We ran transition-state theory on r2SCAN+rVV10 on the reaction GeH3* → GeH2* + H* (decomposition of an adsorbed fragment; the group's H moves to a surface Si atom that is bonded to its site, and its Ge atom bonds to a surface Si atom that is bonded to its site) at neighbouring atoms of two dimers in one row (Si-GeH3 and Si-H) on otherwise clean Si(001)-2×1 (2.36 nm² cell) (remark: this method missed its lab check on barriers; a state with two lone dangling bonds may have a lower, spin-polarized form; the path was followed in a higher electronic state) and found that its log10[k(400 °C)/s⁻¹] is 8.7, its log10[k(600 °C)/s⁻¹] is 9.5, its log10[k(800 °C)/s⁻¹] is 10.0 and its log10[k(1000 °C)/s⁻¹] is 10.4.
We ran transition-state theory on HSE06-D3(BJ)//r2SCAN+rVV10 on the reaction O-H* + SiMe3(OMe) → O-SiMe2(OMe)* + CH4 (first ligand exchange) on a-SiO$_2$ surface, OH coverage 4.1 nm⁻² (surface supercell of 1.45 nm²) (remark: r2SCAN+rVV10 missed its lab check on barriers; a higher saddle may lie on the way; one patch of a glass that a learned potential made; the reference surface relaxed to a lower form) and found that its log10 k$_{ads}$→TS (k in s⁻¹) at 100 °C is -13.0, its log10 k$_{ads}$→TS (k in s⁻¹) at 200 °C is -7.7, its log10 k$_{ads}$→TS (k in s⁻¹) at 300 °C is -4.3 and its log10 k$_{ads}$→TS (k in s⁻¹) at 400 °C is -1.9.